Calculated properties

Q: What does transition-state theory on r2SCAN+rVV10 give for the reaction [C2H3O2]* + Hf(MeCp)2Me2 → Me* + [C2H3O2]Hf(MeCp)2Me (Hf(MeCp)2Me2 = dimethylbis(methylcyclopentadienyl)hafnium) at a full inhibitor layer of acetic acid (bound by AcOH + OH* → C2H3O2* + H2O; 3.4 per nm²) on a-SiO₂ with an OH site density of 4.1 sites/nm² (1.45 nm² surface unit cell, gas-phase pressure of 10 Pa) (remark: not checked against measurements; one patch of a glass that a learned potential made; the separated products may be too high; the slab has a lower form; with estimated vibrations)?
A: The Arrhenius activation energy of desorption of the gaseous product (250 °C) is 1.00 eV, the log10 of the prefactor of desorption of the gaseous product in s⁻¹ (250 °C) is 18.9 and the log10 of the rate constant of desorption of the gaseous product in s⁻¹ (250 °C) is 9.3.